formula & space group & case & method & remark & result \\
\hline
β-Si$_{3}$N$_{4}$(0001) with surface group densities of 6.0 nm⁻² for NH$_{2}$ and 6.0 nm⁻² for NH & - & etch step (*N)2(*NH)Si(SH) + H2O(g) → (*N)2Si(OH)(SH)···*NH2 (H2O adding across the Si-N back bond (to *NH)), computational cell spanning 1.50 nm² in the surface plane & r2SCAN+rVV10 & - & pre-reaction highest occupied energy level of the slab with respect to vacuum -4.55 eV; vacuum-referenced lowest unoccupied eigenvalue of the slab prior to the step -0.64 eV; change in the slab's outward dipole per simulation cell on going from the unreacted surface to the saddle point -0.10 e Å \\
surface reaction NHN_ads → NH_ads + N_ads on single-crystal Cu(111) & - & - & r2SCAN+rVV10//rev-vdW-DF2 & not checked against measurements & energy of reaction with all species adsorbed separately -0.38 eV \\
Cl-terminated Si(001)-(2×1) except at the reaction site & - & reaction GeH4(g) → GeH3* + H* (dissociative adsorption) at the two atoms of one dimer (bare Si and bare Si), cell cross-section 2.36 nm² parallel to the surface & transition-state theory on r2SCAN+rVV10 & this method missed its lab check on barriers & lg(r/s⁻¹) per free surface site, gas → TS, 1 Torr, 400 °C 4.6; lg(r/s⁻¹) per free surface site, gas → TS, 1 Torr, 600 °C 4.2; lg(r/s⁻¹) per free surface site, gas → TS, 1 Torr, 800 °C 4.0; lg(r/s⁻¹) per free surface site, gas → TS, 1 Torr, 1000 °C 3.9; log10 of the rate constant in s⁻¹ from the adsorbed state at 400 °C 10.4; log10 of the rate constant in s⁻¹ from the adsorbed state at 600 °C 10.8 \\
rutile TiO$_{2}$ & - & (110) film at -0.5% biaxial strain, space group Imma, the ideal rutile cell's axes a ≤ b, single domain at 0 K and fixed strain & r2SCAN+rVV10 with PBEsol's Born charges and ε∞ & this method missed its lab check; its symmetry isn't settled; undoped rutile TiO2 comes out much too soft & effective out-of-plane k value over ±1 MV/cm 211; induced polarization along the film normal at E = 1 MV/cm 18.60 μC/cm²; out-of-plane W$_{st}$ at 1 MV/cm 7.56 J/cm³ \\
pristine rhodium (111) substrate & - & Cl atom (in Cl4Nb; bonded to Nb, and to Rh of the surface; one of 3 alike) of reacted NbCl5 (split into Cl4Nb (on Rh) and Cl (on Rh)), coverage = 1.01/nm2 & RPBE ΔSCF on r2SCAN+rVV10 geometries & its lab check passed, but had no case like this; other products may be lower & Cl 2p3/2 XPS peak position on a Fermi-referenced binding-energy scale calibrated with one measured line 198.50 eV \\
O vacancy near the interface of HfO$_{2}$/SiO$_{2}$ on the (001) surface of Si & - & in a-HfO$_{2}$, 4.5 Å from interface 2, the first SiO$_{2}$–HfO$_{2}$ interface, 3-fold Hf-coordinated site & HSE06 & one site in one model; one charge is only metastable; the glass itself may hold the carrier; not converged with the cell's size; a lower structure may be missing; this method missed its lab check; includes rebonding & mass-weighted distortion ΔQ (+2/0) 18.2 amu^½ Å \\
rutile (001) TiO$_{2}$/SnO$_{2}$ SL & - & 5 and 1 cation planes in turn, stress-free, space group Cmcm, the ideal rutile cell's axes a ≤ b & r2SCAN+rVV10 & this method missed its lab check; the rutile cell can't hold a distortion that may lower it; undoped rutile TiO2 comes out much too soft & soft-mode frequency along the a axis 81 1/cm; soft-mode frequency along the b axis 81 1/cm; c-axis soft-mode frequency 65 1/cm; soft-mode fraction of the ionic dielectric constant along a 0.46; soft-mode fraction of the ionic dielectric constant along b 0.46; soft-mode dielectric strength normalised to the sum over all polar phonons (E ∥ c) 0.48 \\
wurtzite gallium(III) nitride & - & point defect Pd$_\text{Ga}$, lowest-energy structure taken separately for each charge & HSE06 & not checked against measurements & lowest principal value of the defect elastic dipole, q = +1, Fermi energy at the valence-band maximum (expansion positive) -0.3 eV; middle eigenvalue of the elastic dipole tensor, charge state +1, E$_{F}$ at the valence band maximum (positive for lattice expansion) 9.0 eV; highest elastic dipole principal value for the defect with charge +1, Fermi level at the top of the valence band (expansion positive) 9.0 eV \\
freestanding ($\bar{1}$01)-oriented monoclinic HfO$_{2}$ (P21/c) thin film with a thickness of 8 cation layers & - & biaxially strained by -3%, no adsorbates & one-shot HSE06 on r2SCAN+rVV10 orbitals and geometries & not checked against measurements; the k-mesh can miss a band edge & electron affinity E$_{vac}$ − E$_{C}$ (bulk E$_{C}$, avg. of both faces) 1.94 eV \\
Si-N cleavage reaction in the SiN_x wet etch by aqueous HF (model cluster Si(NH$_{2}$)$_{2}$(OH)-NHSiH$_{3}$) & - & associative pathway, 3 additional explicit waters, etchant concentration 1 mol/L & PBE0-D3(BJ)/SMD//B3LYP-D4 & this method missed its lab check & free energy of the fourth transition state (forming the Si–F bond) with respect to the isolated reactants at 25 °C -6.8 kJ/mol; G$_{rel}$ of the 4th intermediate (adduct, 25 °C, separated reactants as reference) -57.9 kJ/mol; free energy of intermediate 5 (adduct) at 25 °C with respect to the separated reactants -17.9 kJ/mol; Gibbs energy of the sixth transition state relative to the separated reactants (H transfer, 25 °C) -13.4 kJ/mol; ΔG(INT6) vs. separated reactants (adduct, 25 °C) -10.8 kJ/mol; G(product complex) − G(separated reactants) at 25 °C -79.6 kJ/mol \\
H at an interstitial site in amorphous Ga-Zn oxide (Ga:Zn = 1:1 at. ratio) & - & charge: -1, species: hydroxyl, metal neighbors of O: Zn 2.01 Å, Ga 2.03 Å, Zn 2.07 Å, H to next O: 1.55 Å & r2SCAN & a learned potential made the glass; this method's wavenumbers just missed their lab check & harmonic wavenumber of the O–H stretching mode 2748 1/cm; O-H bond length 1.015 angstrom; Bader charge of H 0.63 e \\
wz-AlN:Mg,Si with 8.33% Mg and 8.33% Si as percentages of all cation sites & - & (0001) film, ε$_{xx}$ = ε$_{yy}$ = 0%, single SQS cell (Al$_{40}$Mg$_{4}$Si$_{4}$N$_{48}$), single ferroelectric domain & r2SCAN+rVV10 & not checked against measurements & C11 391 GPa; C12 136 GPa; C13 106 GPa; C33 363 GPa; C44 117 GPa \\
the first transition state in the aqueous cleavage of the Si-N bond of Si(OSiH3)2(NH2)-NHSiH3 (a cluster model of silicon oxynitride) by F⁻ & - & 3 further explicit waters, etchant at 1 mol/L, associative path; at this point: Si-F forms & B3LYP-D4/C-PCM & - & Si–N(leaving group) distance 1.714 angstrom; magnitude of the imaginary frequency ν‡ 75 1/cm; forming Si–F bond distance 2.442 angstrom; angle θ between the incipient bond and the bond to the leaving group (LG) 80 deg \\
bare amorphous Al2O3 & - & reaction O-[C4H12NSi]* + MoO2Cl2 → O-MoOCl2(O[C4H12NSi])* at a full inhibitor layer of (dimethylamino)trimethylsilane (bound by SiMe3(NMe2) → SiC4H12N* + CH3*; 0.9 per nm²), 1.11 nm² cell, gas at 10 Pa & transition-state theory on rev-vdW-DF2//r2SCAN+rVV10 & not checked against measurements; an unconfirmed saddle; one patch of a glass that a learned potential made; with estimated vibrations & common logarithm of the forward reaction rate coefficient (per second, from the adsorbed state) at 400 °C -7.2 \\
ZrF$_{4}$(s) & C2/c & etch reaction ZrF4(s) + H(Me2amd)(g) → ZrF3(Me2amd)(g) + HF(g) (Me2amd = N,N'-dimethylacetamidinate) & RPBE//r2SCAN+rVV10 & only r2SCAN+rVV10 has a lab check's verdict & overall ΔE per removed atom 0.94 eV \\
cubic diamond (carbon) & - & Ge$_\text{C}$–V$_\text{C}$ center, in the most stable geometry along its diffusion pathway & PBEsol & the same calculation in r2SCAN missed its lab check & lowest principal value of the defect elastic dipole, q = -2, Fermi energy at the valence-band maximum (expansion positive) -15.4 eV; middle eigenvalue of the elastic dipole tensor, charge state -2, E$_{F}$ at the valence band maximum (positive for lattice expansion) 31.4 eV; highest elastic dipole principal value for the defect with charge -2, Fermi level at the top of the valence band (expansion positive) 31.4 eV \\
P21/c HfO$_{2}$ with 3.12% of the cations replaced by Mg, charge-balanced by O vacancies at 1.56% site concentration & - & +2% biaxial strain relative to the polar phase's (111) plane, lowest-energy orientation for this phase, one Hf$_{31}$MgO$_{63}$ SQS cell & HSE06 on r2SCAN+rVV10 geometries & not checked against measurements & offset of the highest occupied level from that of the polar Pca2_1 film, aligned at the anions -0.14 eV; E$_{CBM}$ − E$_{CBM}$(polar Pca21 film), aligned at the anions -0.04 eV \\
gaseous Mg(O2CH) & - & name: (formato)magnesium & ωB97M-V without VV10//ωB97X-D3(BJ) & - & permanent dipole moment 0.40 D \\
non-crystalline InGaZnO$_{4}$ & - & H atom (neighbours In at 1.78 Å (which has 3 O), In at 2.14 Å (5 O); nearest O at 2.66 and 2.81 Å) at an O vacancy holding two H (charge 0; as two H on metals; the missing O was bonded to 3 In and 1 Zn; nearest metals In at 2.1 Å, In at 2.3 Å, Zn at 2.3 Å, In at 2.4 Å and Zn at 2.9 Å) & HSE06 on r2SCAN geometries & such values missed their lab check, which had only other elements; a learned potential made the glass; includes a lasting rearrangement of the glass & quadrupolar coupling C_Q(²H) 0.060 MHz; η$_{Q}$ 0.16 \\
amorphous phase of In-Ga-Zn-O with 5:1:6 cation stoichiometry & - & Zn atom (bonded to 5 O; 3.49 Å from the defect) at an O vacancy holding one H (charge +1; as H on metal; the missing O was bonded to 1 In, 1 Ga and 2 Zn; nearest metals Zn at 1.9 Å, In at 2.0 Å, Ga at 2.9 Å, Zn at 3.5 Å and Zn at 3.6 Å) & r2SCAN & such values missed their lab check; a learned potential made the glass; includes a lasting rearrangement of the glass & ⁶⁷Zn NMR quadrupolar coupling parameter C_Q 13.8 MHz; η$_{Q}$ 0.66 \\
freestanding ($\bar{1}$11)-oriented monoclinic Hf$_{0.5}$Zr$_{0.5}$O$_{2}$ (P21/c) thin film with a thickness of 5 cation layers & - & Hf/Zr in alternate layers, double-sided adsorption, 1 NH$_{3}$ per side, cell area 44 Å² & one-shot HSE06 on r2SCAN+rVV10 orbitals and geometries & this method missed its lab check; sensitive to the arrangement of H; the k-mesh can miss a band edge & mean bulk-based ionization potential (IP) of the top and bottom surfaces 6.41 eV \\
vacancy-compensated Yb-doped Pca2₁ ZrO$_{2}$, Yb on 18.8% of cation sites and vacancies on 4.69% of O sites & - & no applied stress, one SQS realization with cell contents Zr$_{26}$Yb$_{6}$O$_{61}$ & LDA & not checked against measurements; the polar phase is strongly distorted & cell parameter a 5.165 angstrom; b lattice parameter 5.077 angstrom; c lattice parameter 5.084 angstrom \\
neutral Ni atom interacting with a neutral Ag atom in vacuum & - & lowest electronic state found, head-on collision, vs. center-of-mass energy & scalar-relativistic CCSD(T) & not checked against measurements; less sure, as one determinant describes the pair poorly & distance of closest approach at 30 eV 1.335 angstrom \\
LaCl$_{3}$(s) & P63/m & etch reaction LaCl3(s) + 2 CO(g) → LaCl3(CO)2(g) & HSE06-D3(BJ)//r2SCAN+rVV10 & only r2SCAN+rVV10 has a lab check's verdict & overall ΔE per removed atom 2.74 eV \\
hafnon (hafnium orthosilicate) & - & V$_\text{Hf}$–V$_\text{O}$ center, charge -3, spin 1/2, about Cs symmetry, nucleus: Hf with 8 O at 2.11 to 2.26 Å, 3.65 Å from the atom with the most spin & DD-PBE0 on HSE06 geometries & - & spin density integrated over the atom's Voronoi cell 0.012 electrons \\
elementary step Ru(CH$_{2}$CHCHCH$_{2}$)(CO)$_{3}$* + O* → Ru(CH$_{2}$CHCHCH)(CO)$_{3}$* + OH* on Ru(0001) & - & - & rev-vdW-DF2 & this method missed its lab check; a much lower path may exist & activation barrier with respect to the separately adsorbed reactants 2.55 eV \\
O-covered Mo(110) (0.50 ML, threefold sites, 2×1) & - & surface Mo atom (bonded to 2 O and 10 Mo, and to Cl of the adsorbate; 1.1 Å below the adsorbate-free surface's top heavy atom) beside reacted SiCl4 (split into Cl3Si (on O) and Cl (on Mo)), coverage = 0.89/nm2 & r2SCAN on r2SCAN+rVV10 geometries & other products may be lower & Bader effective charge of molybdenum in the ground state 0.60 e; Bader charge on Mo in the core-hole state, including the charge of the hole 0.17 e \\
heavily doped InAs (F-43m) with 3.7% substitution of In by Mg ([Mg] = 6.6×10²⁰ cm⁻³) & - & periodic doping, neutral charge state, lattice vectors held at pristine r2SCAN+rVV10 values, SOC off & TASK on r2SCAN geometries & the same calculation in HSE06 missed its lab check & shift of the absorption edge to higher energy 0.479 eV; optical m* for p-type carriers 0.485 m_e; unscreened plasma energy ħω_p 1.37 eV \\
aluminum & Fm$\bar{3}$m, No. 225 & hop of a single Si impurity into an adjacent Al vacancy, jump distance 2.83 Å, fractional displacement (0, 0.5, 0.5) & RPBE + a wind-force scattering model & the same calculation in r2SCAN missed its lab check & electromigration wind-force coefficient K, Z*$_{wind}$ × ρ, with j parallel to the jump vector (negative = force in the direction of electron flow) -308 μΩ-cm \\
MgCl$_{2}$(10$\bar{1}$4) facet & - & reaction Mg* + 2 Cl* + 2 H2(g) → Mg vacancy + MgH2(g) + 2 HCl(g) at a top Mg atom (originally bonded to 5 Cl), simulation cell with a 1.56 nm² cross-section parallel to the surface & r2SCAN+rVV10 & this method missed its lab check on which materials etch & overall ΔE per removed atom 7.29 eV \\
atomic F adsorbed on Si-terminated hexagonal MoSi2(10-11) & - & - & RPBE//rev-vdW-DF2 & the same calculation in rev-vdW-DF2 missed its lab check on binding energies & harmonic Gibbs free energy of adsorption at 10 Pa and 200 °C -3.64 eV; harmonic Gibbs free energy of adsorption at 10 Pa and 300 °C -3.43 eV; harmonic Gibbs free energy of adsorption at 10 Pa and 400 °C -3.22 eV \\
SiH$_{3}$Cl adsorbed on α-cristobalite SiO$_{2}$(101) with 4.9 × 10¹⁴ single silanols per cm² & - & adsorbed as the whole molecule, 0.61 per square nanometre & r2SCAN+rVV10 & this method missed its lab check & ΔE$_{ads}$ (negative means binding) -0.38 eV \\